Calculated properties

When a neutral Ga vacancy defect (VGa) in yttrium gallium selenide (Y6GaSe5) (space group No. 12) is calculated with r²SCANh, the vacancy-induced change in total magnetic moment is 0.00 Bohr magnetons.